Computed values

## hexagonal ZrTi5Sn3 (P63/mcm)
r2SCAN meta-GGA results
nearest neighbours (Ti–Sn): 2.72 Å
nearest neighbours (Ti–Ti): 2.86 Å
nearest neighbours (Zr–Zr): 2.86 Å

## tetragonal Mg5Au3 (I4/mcm)
r2SCAN meta-GGA results
nearest neighbours (Mg–Au): 2.72 Å